Simulation summary

At the r²SCAN+rVV10 level, hexagonal Sc$_{2}$CS [P6$_{3}$/mmc, No. 194] shows a formation energy of -1.58 eV per atom.